Calculated properties

Calculations on K2Li2PtO4 (space group C2/m) (+1% strain along the [001] axis, no transverse cell relaxation) with DFT-PBEsol yield a total energy per atom referenced to zero strain of 0.440 meV/atom and a uniaxial tensile stress (negative in compression) of 1.171 GPa.
With DFT-HSE06, we obtain for L10 AuCu (space group P4/mmm) (-2.4% strain along the [001] axis, no transverse cell relaxation) (remark: doubtful: the k-mesh, or the interpolation on it, may be too coarse) a total energy per atom referenced to zero strain of 5.107 meV/atom and a uniaxial tensile stress (negative in compression) of -4.068 GPa.
Calculations on PbTe (space group P63/mmc) (+1.6% uniaxial strain along [11-20], other dimensions held) with SevenNet-l3i5 (machine-learned potential) yield a total energy per atom referenced to zero strain of 1.505 meV/atom and a uniaxial tensile stress (negative in compression) of 0.836 GPa.
With Vashishta (force field), we obtain for alpha-quartz SiO2 (space group P3221) (+2% biaxial strain in the (0001) plane) a total energy per atom referenced to zero strain of 2.292 meV/atom and an average in-plane stress (tensile positive) of 1.417 GPa.